Computed values

When a substrate-free layer, 5 nm thick, parallel to the (111) plane of Au (gold) [Fm-3m] (21-layer slab) is calculated with r²SCAN, the geometry-optimised interlayer separation (layers 1 and 2 from the top) is 2.415 Å, the geometry-optimised interlayer separation (layers 2 and 3 from the top) is 2.365 Å and the geometry-optimised interlayer separation (layers 3 and 4 from the top) is 2.368 Å.